Calculated properties

compound	symmetry	system	functional	remark	result	observed
Mg2Mn3AlSe8	R-3m	Cu substituting for Mg, 1 in 4	PBEsol	-	lattice parameter along the a axis 7.488 Å; cell parameter along the c axis 18.34 Å; average bond length at the dopant site (4 nearest neighbors) 2.403 Å; volume change per atom -3.102 %	-
wurtzite AlN	P63mc	(10-10) surface, 16.2 Å film	revTPSS	-	E_vac − E_CBM 2.8 eV	AlN (wurtzite, P63mc): electron affinity = 1.9 eV (298 K)
TiSnS2Se2	Pm	sheet, 4 layers	r2SCAN+D3(BJ)-ATM	doubtful	energy of cleavage 0.3 J/m2	-
Ti2Ag	I4/mmm	(001) surface, 6.0 Å film	EAM (force field)	-	γ_surf 1.6 J/m2	-